Calculated properties

We ran HSE06 on cubic Sc3ZnS in Pm-3m and found that its Poisson's ratio from the Hill-averaged bulk and shear moduli is 0.222, its aggregate compressional wave velocity V_P is 6.541 km s⁻¹, its S-wave velocity of the polycrystalline material is 3.909 km s⁻¹ and its elastic Debye temperature θ_D is 461.8 K.